Calculated properties

When PbBi2Po4 in R-3m is calculated with HISS, the mean electron mass is 0.07 electron masses.
We ran rev-vdW-DF2 on triclinic CuC$_{4}$NH$_{3}$I in #2 and found that its mean electron mass is 1.95 electron masses.
When monoclinic Cd$_{3}$S$_{3}$Se$_{2}$TeZn$_{3}$ in #8 is calculated with GGA-PBEsol, the mean electron mass is 0.09 electron masses.
We ran TASK on tetragonal CdZn$_{2}$HgSe$_{4}$ (cadmium zinc mercury selenide) in #82 and found that its mean electron mass is 0.13 electron masses.
We ran rev-vdW-DF2 on GeBiSbTe4 in C2/m, no. 12 and found that its mean electron mass is 0.09 electron masses.
When monoclinic Hf$_{4}$S$_{3}$Se$_{5}$ in #6 is calculated with AK13, the mean electron mass is 0.56 electron masses.
We ran SCAN+rVV10 on orthorhombic RbKC$_{2}$ (rubidium potassium carbide) in #62 and found that its mean electron mass is 1.31 electron masses.
When InAl4PSb4 in I-4 is calculated with GGA-PBEsol, the mean electron mass is 0.31 electron masses.
We ran r²SCAN on tetragonal As$_{4}$Be$_{2}$SiSn in #82 and found that its mean electron mass is 0.30 electron masses.
When MgAl2Se2Te2 in C2 is calculated with GGA-PBEsol, the mean electron mass is 0.29 electron masses.
When cubic HfNiGe (hafnium nickel germanide) in #216 is calculated with vdW-DF3-opt2, the mean electron mass is 0.63 electron masses.
When tetragonal HfZr$_{2}$SnO$_{8}$ (hafnium zirconium tin oxide) in #111 is calculated with AM05, the mean electron mass is 0.96 electron masses.